When Sn7STe6 (space group R-3m) is calculated with HSE06 (remark: doubtful: the gap is so narrow that the bands may be crossed or inverted), the calculated E$_{g}$ is 0.1 eV. When ZnTaN2 (space group I41/amd) is calculated with PET-MAD-S 1.6 (machine-learned potential), the V/N is 10 Å^3/atom. When Cd$_{4}$Hg$_{2}$SeTe$_{5}$ (space group P3m1) is calculated with PET-OMat-S (machine-learned potential), the G$_{Hill}$ is 13.65 GPa, the polycrystalline Young's modulus (Hill) is 36.20 GPa, the C11 is 56.69 GPa, the C12 is 25.33 GPa, the C13 is 21.72 GPa and the C33 is 61.37 GPa. When K2BaMo2O8 (space group R-3m) (-1% uniaxial strain along [1-100]) is calculated with MACE-MPA-0+D3(BJ) (machine-learned potential), the V/N is 18 Å^3/atom. When FeGaRhZr (space group F$\bar{4}$3m) (under an applied pressure of 12 GPa) is calculated with PBEsol, the frequency of the lowest Γ-point optical mode (negative values denote imaginary frequencies) is 215.1 1/cm. We ran r2SCAN+D4 on F$_{2}$Rb (space group I4/mmm) (uniaxial strain ε = +3% along [100]) and found that its calculated E$_{g}$ is 0.0 eV. We ran r2SCAN on Li$_{2}$PbSe$_{4}$Th (space group P2/m) and found that its calculated density is 6.241 g/cc, its mean NN distance is 2.889 angstrom, its lattice parameter a is 6.935 angstrom, its unit cell dimension b is 4.248 angstrom, its lattice constant c is 7.387 angstrom and its angle β between the conventional lattice vectors a and c is 109.9 degrees. When Al$_{3}$Pt$_{2}$ (space group I4/mmm) is calculated with rMGGAC, the DOS within ~0.2 eV of E$_{F}$ is 0.221 states/eV per atom.